Computed values

r2SCAN+rVV10 gives a vacuum-separated Hf0.5Zr0.5O2 (112) slab containing 6 cation planes and constructed from the tetragonal structure (space group P42/nmc) (indexed on a 3.6 × 3.6 × 5.2 Å cell, Hf and Zr in alternate planes, bare) (remark: not checked against measurements; the film left that phase as it relaxed, and what it became depends on the search) a mean cation Bader charge in cation layer 1 (counted from the surface, mean of both faces) of 2.59 e, a mean cation Bader charge in cation layer 2 (counted from the surface, mean of both faces) of 2.65 e and a mean cation Bader charge in cation layer 3 (counted from the surface, mean of both faces) of 2.67 e.

r2SCAN+rVV10 gives an unsupported (010) nanosheet comprising 8 cationic layers of m-ZrO2 (P21/c) (bare) (remark: not checked against measurements) a mean cation Bader charge in cation layer 1 (counted from the surface, mean of both faces) of 2.62 e, a mean cation Bader charge in cation layer 2 (counted from the surface, mean of both faces) of 2.66 e, a mean cation Bader charge in cation layer 3 (counted from the surface, mean of both faces) of 2.67 e and a mean cation Bader charge in cation layer 4 (counted from the surface, mean of both faces) of 2.67 e.

r2SCAN+rVV10 gives a slab model of the orthorhombic Pbcn HfO2 (001) surface (free-standing, 6 cation layers) (indexed on a 4.9 × 5.7 × 5.2 Å cell, with 1 H2O taken up on each face per 28 Å² cell) (remark: not checked against measurements) a mean cation Bader charge in cation layer 1 (counted from the surface, mean of both faces) of 2.64 e, a mean cation Bader charge in cation layer 2 (counted from the surface, mean of both faces) of 2.66 e and a mean cation Bader charge in cation layer 3 (counted from the surface, mean of both faces) of 2.67 e.

r2SCAN+rVV10 predicts that a free-standing α-Al2O3(11-20) slab (corundum, R-3c) with 3 cation layers (indexed on a 4.8 × 4.8 × 13.0 Å cell, bare) (remark: not checked against measurements; it may have no barrier to the lower form; only metastable) has a mean cation Bader charge in cation layer 1 (counted from the surface, mean of both faces) of 2.50 e and a mean cation Bader charge in cation layer 2 (counted from the surface, mean of both faces) of 2.52 e.

r2SCAN+rVV10 gives a β-Ga2O3(001) slab in vacuum (6 cation layers, bulk space group C2/m) (indexed on a 12.2 × 3.0 × 5.8 Å cell, in-plane lattice relaxed, with areas as cut, bare) (remark: not checked against measurements) a mean cation Bader charge in cation layer 1 (counted from the surface, mean of both faces) of 1.90 e, a mean cation Bader charge in cation layer 2 (counted from the surface, mean of both faces) of 1.95 e and a mean cation Bader charge in cation layer 3 (counted from the surface, mean of both faces) of 1.96 e.

r2SCAN+rVV10 gives an unsupported (001) slab of rutile TiO2 (space group P42/mnm) containing 16 cation layers (bare) (remark: not checked against measurements) a mean cation Bader charge in cation layer 1 (counted from the surface, mean of both faces) of 2.22 e, a mean cation Bader charge in cation layer 2 (counted from the surface, mean of both faces) of 2.33 e, a mean cation Bader charge in cation layer 3 (counted from the surface, mean of both faces) of 2.33 e, a mean cation Bader charge in cation layer 4 (counted from the surface, mean of both faces) of 2.35 e, a mean cation Bader charge in cation layer 5 (counted from the surface, mean of both faces) of 2.35 e and a mean cation Bader charge in cation layer 6 (counted from the surface, mean of both faces) of 2.36 e.